PBE0 predicts that Ti_Zr in ZrPdSi (Pnma) (1 in 8) (remark: doubtful: the cell isn't fully relaxed) has a theoretical HOMO-LUMO energy gap ΔEHL of 0.000 eV.
DFT-r2SCAN predicts that Sn_Pb in Yb2Au2Pb (P4/mbm) (1 in 6) has a cell length a of 7.979 Å, a lattice constant c of 3.773 Å, an average of the 14 shortest interatomic distances from the doping site of 3.424 Å and a change in cell volume per atom of -0.493 %.
optB88-vdW gives In_Bi in YAuBi2 (P4/mmm) (1 in 16) a DOS within ~0.4 eV of EF of 0.456 states/eV per atom.
SevenNet-l3i5 (machine-learned potential) gives Ca2Au6Sb (P-3m1) a GH of 10.66 GPa, a Young's modulus (Voigt–Reuss–Hill average) of 30.48 GPa, a single-crystal elastic constant C11 of 82.45 GPa, a single-crystal elastic constant C12 of 61.73 GPa, a single-crystal elastic constant C13 of 67.77 GPa and a single-crystal elastic constant C33 of 101.0 GPa.
HISS+SOC gives the (110) surface plane of Pb2Sn2S3Se (P4mm) (11.7 Å film) an electron affinity (EA) of 3.23 eV.
r2SCAN+D3(BJ) gives Se_Ga in spinel zinc gallate (1 in 8) a substitution energy of 6.91 eV.
DFT-HSE06 gives a neutral Ni-on-Ag antisite in CoNi2AgAl4 (P4/mmm) (32-atom cell, from the pure elements) (remark: doubtful: it includes the strain energy of another functional's geometry) a formation energy E_f of -1.54 eV.
PET-MAD-S 1.6 (machine-learned potential) gives TaRuCu2 (I4/mmm) a bulk modulus B0 of 189 GPa.